First-principles data

HSE run on Hf4IrAu [P4/mmm] finished: cell volume per atom = 20 Å³/atom
GGA-PBEsol run on CaLa2SbN [P4/mmm, #123] finished: cell volume per atom = 24 Å³/atom
r2SCAN+SOC run on MgMo2Rh3 [P4/mmm, #123] finished: formation energy per atom = -0.3 eV/atom
r²SCAN run on AgAlSiTe4 [I-4, #82] finished: C13 = 26.46 GPa, C33 = 48.49 GPa, C44 = 26.00 GPa, Poisson's ratio (Voigt–Reuss–Hill average) = 0.257, polycrystalline longitudinal sound velocity = 3.305 km/s, polycrystalline transverse sound velocity = 1.890 km/s
GGA-PBEsol run on La4S2TeSeH4 [C2/m, #12], (001) plane strained biaxially by +2.4%, remaining dimensions unchanged finished: lowest Γ-point phonon frequency excluding acoustic modes (imaginary reported as negative) = 78.13 1/cm, mean electronic dielectric constant ε_∞ = 8.359, directionally averaged long-wavelength refractive index = 2.891
TASK run on ordered Hg0.5Zn0.5Se [P-4m2, #115], pressurized to 1.5 GPa finished: computed bandgap = 1.1 eV
r²SCAN run on PdIn [Pm-3m], +0.8% uniaxial strain along [110] finished: density ρ = 10.52 g/cm³, nearest-neighbor distance averaged over all atoms = 2.822 Å, shortest In–X distance (X in the first shell) = 2.822 Å, maximum distance from In to its first-shell neighbors = 2.839 Å, average transverse strain = -0.302 %
r²SCAN run on Ca2PtNiN [P4/mmm, #123] finished: cell volume per atom = 17 Å³/atom
GGA-PBEsol run on CsNaSe [P-6m2, #187] finished: conduction-band effective mass = 0.24 m_0
rVV10 run on Ir3Mg [Cmmm, #65] finished: cell volume per atom = 15 Å³/atom
rev-vdW-DF2 run on SrH2SeS [P3m1, #156] finished: computed bandgap = 2.9 eV
r²SCAN run on Cd3IrAu2 [P4/mmm], on the lattice of Mg3IrAu2 finished: ρλ figure of merit for c-axis transport = 15.29 10⁻¹⁶ Ω m²